{"compound": "amorphous oxide with a metal composition of In:Ga:Zn = 1:3:2", "system": "Zn atom (bonded to 4 O; 3.35 Å from the defect) at an O vacancy holding one H (charge +1; as H on metal; the missing O was bonded to 3 Ga; nearest metals Ga at 1.7 Å, Ga at 1.9 Å, Ga at 2.0 Å, Zn at 3.5 Å and Zn at 3.5 Å)", "method": "LAK on r²SCAN geometries", "remark": "such values missed their lab check; a learned potential made the glass", "zinc-67 quadrupolar coupling C_Q [MHz]": 18.7}
{"compound": "amorphous oxide with a metal composition of In:Ga:Zn = 2:1:2", "system": "Zn atom (bonded to 4 O; 3.54 Å from the defect) at an O vacancy holding one H (charge +1; as H on metal; the missing O was bonded to 1 In, 1 Ga and 2 Zn; nearest metals Zn at 2.0 Å, Zn at 2.0 Å, Ga at 2.2 Å, In at 2.9 Å and Zn at 3.1 Å)", "method": "r²SCAN", "remark": "such values missed their lab check; a learned potential made the glass; includes a lasting rearrangement of the glass", "zinc-67 quadrupolar coupling C_Q [MHz]": -29.6, "quadrupolar asymmetry": 0.80}